DFT results

We ran r²SCAN linear response on Cu$_{3}$La$_{2}$O$_{7}$Sr (Pbam, no. 55) and found that its magnon speed by linear response is 182.0 km/s.